tetragonal ordered Cs0.25K0.75NaSe0.5Te0.5 (space group I4mm) / HSE06 (remark: doubtful: it includes the strain energy of another functional's geometry) / formation energy referenced to the P4mm phases of K2Na2SeTe and Cs2Na2SeTe 5.811 meV per atom